Simulation summary

With PBEsol, we obtain for PtPdSi2 [Pmc21] (remark: without LO-TO splitting) a highest zone-center phonon frequency of 392 cm-1.

With SevenNet-0+D3(BJ) (machine-learned potential), we obtain for ordered Sc0.6Al0.4N [C2/m] (remark: without LO-TO splitting) a highest zone-center phonon frequency of 709 cm-1.

With PBE+D3(BJ), we obtain for Hf2ZrS6 [C2/m] (remark: without LO-TO splitting) a highest zone-center phonon frequency of 336 cm-1.

Calculations on Li2TaSbO6 [R-3] with MACE-MPA-0 (machine-learned potential) (remark: without LO-TO splitting) yield a highest zone-center phonon frequency of 812 cm-1.

Calculations on Zr2BC [R-3m] with PET-OMat-S (machine-learned potential) (remark: without LO-TO splitting) yield a highest zone-center phonon frequency of 585 cm-1.

Calculations on Ga2AlPAs2 [Cm] with PBEsol (remark: without LO-TO splitting) yield a highest zone-center phonon frequency of 416 cm-1.

Calculations on ordered In0.4Al0.6P0.4As0.6 [R3m] with PET-OMat-S (machine-learned potential) (remark: without LO-TO splitting) yield a highest zone-center phonon frequency of 431 cm-1.

With MACE-MPA-0 (machine-learned potential), we obtain for ordered NiGe0.5Si0.5 [P21/m] (remark: without LO-TO splitting) a highest zone-center phonon frequency of 355 cm-1.

Calculations on ordered In0.8Al0.2P0.6As0.4 [Cm] with MACE-MPA-0 (machine-learned potential) (remark: without LO-TO splitting) yield a highest zone-center phonon frequency of 395 cm-1.

Calculations on BiSbSeTe2 [C2/m] with MACE-MPA-0+D3(BJ) (machine-learned potential) (remark: without LO-TO splitting) yield a highest zone-center phonon frequency of 174 cm-1.

Calculations on SrZrAg2Ga2 [Imm2] with MACE-MPA-0 (machine-learned potential) (remark: without LO-TO splitting) yield a highest zone-center phonon frequency of 186 cm-1.

With PBE, we obtain for ordered Ga0.5Al0.5Sb [Cm] (remark: without LO-TO splitting) a highest zone-center phonon frequency of 306 cm-1.

Calculations on TaNbC [P3m1] with PBE (remark: without LO-TO splitting) yield a highest zone-center phonon frequency of 630 cm-1.

With MACE-MPA-0 (machine-learned potential), we obtain for AuCuSn2 [Pnnm] (remark: without LO-TO splitting) a highest zone-center phonon frequency of 189 cm-1.

With rev-vdW-DF2, we obtain for TiSnSe4 [C2/m] (remark: without LO-TO splitting) a highest zone-center phonon frequency of 260 cm-1.

Calculations on Ti2NbN3 [Immm] with PET-OMat-S (machine-learned potential) (remark: without LO-TO splitting) yield a highest zone-center phonon frequency of 549 cm-1.